First-principles data

[BEEF-vdW against the same mixture relaxed again] BaAl2O7B2 [#155], compare: mixture: formation energy from competing phases (BEEF-vdW) = -11 meV atom⁻¹
[BEEF-vdW against the same mixture relaxed again] MgCu2SiTeSe3 [#8], compare: mixture: formation energy from competing phases (BEEF-vdW) = 51 meV atom⁻¹
[BEEF-vdW against the same mixture relaxed again] Y2O2(O2) [C2/m], compare: mixture: formation energy from competing phases (BEEF-vdW) = 32 meV atom⁻¹
[BEEF-vdW against the same mixture relaxed again] YRuB2 [Pnma], compare: mixture: formation energy from competing phases (BEEF-vdW) = -17 meV atom⁻¹